When a Ge vacancy near the SiO2/Si0.75Ge0.25(001) interface (Si0.75Ge0.25 strained to Si) (Si0.75Ge0.25 side of interface 1, d = 6.3 Å, NN = 1 Ge + 3 Si) is calculated with TASK (remark: one site in one model; a nearby site is lower; a lower state of another sort isn't counted; not converged with the cell's size; the same calculation in HSE06 missed its lab check), the transition level above valence band of Si0.75Ge0.25 (-1/-2) is 0.60 eV. We ran HISS on a Si vacancy near the interface of pseudomorphic Si0.75Ge0.25 on Si(001) (Si0.75Ge0.25 side of interface 1, d = 7.6 Å, NN = 1 Ge + 3 Si) (remark: one site in one model; one charge is only metastable; the same calculation in HSE06 missed its lab check) and found that its transition level above valence band of Si0.75Ge0.25 (+2/+1) is -0.13 eV. We ran TASK on a Si dangling bond (backed by two Ge and one Si) with Al in place of the Si near the interface of HfO2/SiO2 on Si0.75Ge0.25(001) strained to Si (lower Si0.75Ge0.25 (001) face against SiO2, interface 4, 0.6 Å into Si0.75Ge0.25) (remark: one site in one model; one charge is only metastable; the same calculation in HSE06 missed its lab check) and found that its transition level above valence band of Si0.75Ge0.25 (0/-1) is 1.00 eV.